Computed values

According to PET-OMat-S (machine-learned potential), trigonal thallium lithium indium chloride (Tl₂LiInCl₆) (space group P3̄m1, trigonal) (under uniaxial strain of +1% in the [0001] direction) has a mean atomic volume of 29 A^3/atom. According to PBE+D3(BJ), trigonal indium gallium selenide (In₃GaSe₄) (space group P3m1, trigonal) (under uniaxial strain of -1% in the [11̄00] direction) has a mean atomic volume of 28 A^3/atom.